Calculated properties

SiH3SiHSiH3 adsorbed on Si-terminated CoSi2(111) precovered with 3.6 CO per nm², 1.12 nm² cell / optB88-vdW//rev-vdW-DF2 (remark: the same calculation in rev-vdW-DF2 missed its lab check on clean surfaces; an adsorbed state may be short-lived) / ΔE_form (ref. SiH4(g) and H2(g)) -0.77 eV
Rh(cod)Cp adsorbed on Rh(211) precovered with 7.9 O per nm², 1.78 nm² cell, cod: 1,5-cyclooctadiene / RPBE//rev-vdW-DF2 (remark: the same calculation in rev-vdW-DF2 missed its lab check on clean surfaces) / formation energy (against Rh(cod)Cp(g)) 2.58 eV / coverage-induced change in adsorption energy from the clean surface (positive if weaker) 2.40 eV
missing As atom near the Al2O3/GaAs(001) interface, As-terminated on the GaAs side, 3.6 Å into the GaAs from interface 1, the upper As-terminated (001) face of GaAs against Al2O3, at a site bonded to 4 Ga, Fermi level at the VBM of GaAs, against grey As / HSE06 (remark: one site in one model; the defect moves or rebonds away from this site; not converged with the cell's size; not checked against measurements) / ΔH_f (q = -2) 4.92 eV / ΔH_f (q = -3) 5.88 eV
V_O near the amorphous-Al2O3/ZnO(11-20) interface, 0.5 Å into the ZnO from interface 1, at a site bonded to 1 Al + 3 Zn, Fermi level at the VBM of ZnO, against O2 molecules / HISS (remark: one site in one model; not checked against measurements) / ΔH_f (q = +2) -0.36 eV / ΔH_f (q = +1) 2.56 eV / ΔH_f (q = 0) 5.12 eV